Computed values

According to r²SCAN+SOC, the (110) surface of VIr2Zn (P4/mmm) (3.9 Å film) has a surface energy per unit area of 2.58 J m⁻².

At the optPBE-vdW level, the (11-20) facet of KZnSb (P-6m2, No. 187) (6.7 Å thick film) (remark: doubtful: it includes the strain energy of another functional's geometry) shows a surface energy per unit area of 0.47 J m⁻².

According to DFT (PBEsol), a neutral Sc-on-Sr antisite in Sr2ScRuO6 (R-3) (30-atom cell, from the pure elements) (remark: not the ground state) has an energy of formation of -0.71 eV.

At the DFT (r2SCAN) level, the (010) surface of BaPd2SnSb (P21/m) (9.3 Å film) shows a mean distance to the closest neighbouring atom of 2.788 Å, a distance between the top and bottom atomic planes of the slab of 7.410 Å and a minimum atomic pair distance r_min of 2.628 Å.